According to GAM, LiAg2ScBi2 [C2/m] (remark: doubtful: the average over energy may be far from the value at the Fermi level itself, and can even change the other way) has an electronic DOS in a window of about ±0.4 eV centered on the Fermi energy of 0.361 states/eV per atom.
At the r2SCAN+rVV10 level, a neutral Te interstitial in PtSeTe [P-3m1] (24-atom cell) shows an electronic DOS in a window of about ±0.4 eV centered on the Fermi energy of 0.325 states/eV per atom.
According to DFT-r2SCAN, the (001) surface of RhPt2Bi4 [C2/m] (6.1 Å film) has a surface energy γ of 0.88 J m-2.
At the PET-MAD-S 1.6 (machine-learned potential) level, Sc5Ru4Au [P4/mmm] (remark: without LO-TO splitting) shows a maximum zone-center phonon frequency (no LO-TO splitting) of 309 cm⁻¹.
According to DFT-r2SCAN, La4PtPd3 [Pmm2] has an electronic DOS in a window of about ±0.4 eV centered on the Fermi energy of 0.737 states/eV per atom.
According to optB88-vdW, a neutral Li interstitial in YCuSe2 [P21/c] (32-atom cell, from the pure elements) (remark: doubtful: it includes the strain energy of another functional's geometry) has a formation energy E_f of 0.13 eV.
At the DFT-r2SCAN level, substitutional zirconium on the yttrium site in LaYAgZn [P4mm] (1 in 8) shows an electronic DOS in a window of about ±0.4 eV centered on the Fermi energy of 0.871 states/eV per atom.
According to BEEF-vdW, the (100) surface of BaPdSn3 [I4mm] (4.9 Å film) (remark: doubtful: it includes the strain energy of another functional's geometry) has a surface energy γ of 0.56 J m-2.